{"formula": "CsTlNbBr6", "sg": "C2/c", "xc": "r2SCAN+rVV10", "shortest Nb–Br distance [Å]": 2.57, "shortest Tl–Br distance [Å]": 3.15, "shortest Cs–Br distance [Å]": 3.50}
{"formula": "CsLiPr2S4", "sg": "Cmcm", "xc": "r2SCAN+rVV10", "shortest Li–S distance [Å]": 2.41, "shortest Pr–S distance [Å]": 2.83, "shortest Cs–S distance [Å]": 3.46}